Task: estimate the r2SCAN+rVV10 result for the tetragonal polymorph of Hf0.5Zr0.5O2 (P42/nmc) with silicon replacing 6.25% of the host cations (in-plane cell vectors of the polar phase's (111) plane scaled by 0% biaxial strain, own orientation of lowest energy, one special quasi-random Hf15Zr15Si2O64 cell) (remark: the tetragonal cell is distorted, and is tetragonal only on average).
Answer: Q_Bader(Si), mean 3.31 e, Q_Bader(Hf), mean 2.73 e, Q_Bader(Zr), mean 2.70 e and Q_Bader(O), mean -1.38 e